First-principles data

crystal & space group & system & method & result \\
\hline
VO2 & Cmcm & +1.5% biaxial strain in the (001) plane & DFT-r2SCAN & net magnetization 0.33 μB per atom \\
trigonal Pd$_3$CoGe$_2$ & P3m1, trigonal & - & OFR2 & density of electronic states g(E) within roughly 0.4 eV on either side of the Fermi level 0.497 states/eV per atom; spin polarization near E$_F$ -14.92 %; maximum spin magnetic moment on a single atom 1.340 μB \\
Ba2Mg3Sb2O2 & I4/mmm & - & evGW@r2SCAN & computed electronic band gap 1.92 eV \\
HgN3 & P21/c & at 1.5 GPa & MS1 & computed electronic band gap 2.51 eV \\